We ran HSE06 on the (001) monazite-type strontium selenate surface (film thickness 6.9 Å) and found that its avg. NN distance r_NN is 1.780 Å, its slab thickness between the outermost nuclei is 6.514 Å and its shortest interatomic distance is 1.612 Å.

We ran r2SCAN on the (110) FeCo2Pt3Ni2 surface in P4mm (film thickness 9.4 Å) and found that its avg. NN distance r_NN is 2.501 Å, its slab thickness between the outermost nuclei is 8.029 Å and its shortest interatomic distance is 2.324 Å.

We ran r2SCAN on the (100) surface of ZrTi2In5 in I4/mmm (6.4 Å film) and found that its avg. NN distance r_NN is 2.934 Å, its slab thickness between the outermost nuclei is 4.647 Å and its shortest interatomic distance is 2.779 Å.

We ran r2SCAN on the (11-20) YNi4GaAl2 surface in R-3m (film thickness 6.0 Å) and found that its avg. NN distance r_NN is 2.432 Å, its slab thickness between the outermost nuclei is 4.434 Å and its shortest interatomic distance is 2.314 Å.

We ran HSE06 on the (11-20) KAgF6 surface in R-3m (film thickness 3.8 Å) and found that its avg. NN distance r_NN is 2.002 Å, its slab thickness between the outermost nuclei is 2.608 Å and its shortest interatomic distance is 1.882 Å.

We ran PBEsol on the (11-20) surface of SrAuBi in P63mc (12.1 Å film) and found that its avg. NN distance r_NN is 2.948 Å, its slab thickness between the outermost nuclei is 10.18 Å and its shortest interatomic distance is 2.836 Å.

When the (10-10) La3RhAg2In3 surface in P-62m (film thickness 6.5 Å) is calculated with r2SCAN, the avg. NN distance r_NN is 2.818 Å, the slab thickness between the outermost nuclei is 4.990 Å and the shortest interatomic distance is 2.650 Å.

When the (101) surface of CoNi4Cu in P4/mmm (4.8 Å film) is calculated with PBEsol, the avg. NN distance r_NN is 2.354 Å, the slab thickness between the outermost nuclei is 3.942 Å and the shortest interatomic distance is 2.282 Å.

When the (110) Sc2W2C3 surface in C2/m (film thickness 9.1 Å) is calculated with r2SCAN, the avg. NN distance r_NN is 2.092 Å, the slab thickness between the outermost nuclei is 8.162 Å and the shortest interatomic distance is 1.999 Å.

We ran r2SCAN on the (111) Ti6In2N surface in Fm-3m (film thickness 9.5 Å) and found that its avg. NN distance r_NN is 2.261 Å, its slab thickness between the outermost nuclei is 7.901 Å and its shortest interatomic distance is 2.039 Å.

When a (001) film of NbRhPt3 (about 8 Å thick ({110} on the underlying tetragonal axes), with Ta for the outermost Nb) is calculated with PBEsol, the avg. NN distance r_NN is 2.632 Å, the z_max − z_min of the atomic positions is 5.724 Å and the nearest-neighbor distance between a substituted site and the rest of the film is 2.603 Å.

We ran r2SCAN on the (100) CaPt3Si surface in I4mm (film thickness 6.0 Å) and found that its avg. NN distance r_NN is 2.442 Å, its slab thickness between the outermost nuclei is 4.359 Å and its shortest interatomic distance is 2.261 Å.

When the (101) surface of Rh3Ni4 in I4/mmm (7.8 Å film) is calculated with r2SCAN, the avg. NN distance r_NN is 2.451 Å, the slab thickness between the outermost nuclei is 6.982 Å and the shortest interatomic distance is 2.379 Å.

When the (010) surface of Co4PdNi3 in C2/m (5.0 Å film) is calculated with r2SCAN, the avg. NN distance r_NN is 2.384 Å, the slab thickness between the outermost nuclei is 3.830 Å and the shortest interatomic distance is 2.346 Å.

When the (11-20) surface of TiPt3Si6 in P3m1 (7.6 Å film) is calculated with r2SCAN, the avg. NN distance r_NN is 2.403 Å, the slab thickness between the outermost nuclei is 6.659 Å and the shortest interatomic distance is 2.342 Å.

When the (100) BaAgSb surface in I4_1md (film thickness 7.1 Å) is calculated with r2SCAN, the avg. NN distance r_NN is 2.955 Å, the slab thickness between the outermost nuclei is 5.223 Å and the shortest interatomic distance is 2.650 Å.

When the (100) titanium orthosilicate surface in P-42_1m (film thickness 8.7 Å) is calculated with HSE06, the avg. NN distance r_NN is 1.756 Å, the slab thickness between the outermost nuclei is 8.400 Å and the shortest interatomic distance is 1.696 Å.

We ran r2SCAN on the (11-20) AlSnO3 surface in P-31m (film thickness 7.5 Å) and found that its avg. NN distance r_NN is 1.912 Å, its slab thickness between the outermost nuclei is 4.883 Å and its shortest interatomic distance is 1.819 Å.

When the (010) ScWO4 surface in Cmmm (film thickness 6.9 Å) is calculated with r2SCAN, the avg. NN distance r_NN is 1.969 Å, the slab thickness between the outermost nuclei is 6.322 Å and the shortest interatomic distance is 1.939 Å.

We ran r2SCAN on the (110) surface of Ir4Rh4Ni in I4/mmm (11.3 Å film) and found that its avg. NN distance r_NN is 2.592 Å, its slab thickness between the outermost nuclei is 9.360 Å and its shortest interatomic distance is 2.545 Å.

When a nanosheet of Bi2Sb2S3Te3 in Pm (1-layer) is calculated with r2SCAN+D3(BJ), the avg. NN distance r_NN is 2.783 Å, the z_max − z_min of the atomic positions is 7.563 Å, the unit-cell parameter a is 4.130 Å and the b lattice parameter is 7.138 Å.

We ran HSE06 on the (010) Sc3GaAlN5 surface in Imm2 (film thickness 4.4 Å) and found that its avg. NN distance r_NN is 2.089 Å, its slab thickness between the outermost nuclei is 2.696 Å and its shortest interatomic distance is 1.997 Å.

We ran HSE06 on the (11-20) surface of CaAg2S2 in P-3m1 (10.3 Å film) and found that its avg. NN distance r_NN is 2.620 Å, its slab thickness between the outermost nuclei is 8.509 Å and its shortest interatomic distance is 2.552 Å.

When the (110) surface of Hf2MoPtSi2 in Pmc21 (10.1 Å film) is calculated with r2SCAN, the avg. NN distance r_NN is 2.516 Å, the slab thickness between the outermost nuclei is 9.574 Å and the shortest interatomic distance is 2.334 Å.